- ruthenium substituted for titanium at the (011) twin boundary in C54-structured TiSi$_2$, most stable site, one solute atom per 1.13 nm², with a the shortest axis and c the longest: r2SCAN meta-GGA nearest Si neighbour distance from the Ru solute 2.46 Å, nearest Ti neighbour distance from the Ru solute 3.19 Å, Bader charge of the Ru solute -0.71 e, Voronoi atomic volume of segregated Ru 13.9 Å3